Computed values

magnesium chloride (Pmma, No. 51), atomically thin sheet, 3L; rev-vdW-DF2; electron affinity χ 3.4 eV
GeBi2Te4 (R-3m), sheet, 1 layer; optB86b-vdW; E_f -0.1 eV/atom
SrCaF4 (P4/mmm); PBE0@PBE; calculated energy gap 10.0 eV
InS (R3m), sheet, 1 layer; PBE+D3(BJ); ionization energy 6.4 eV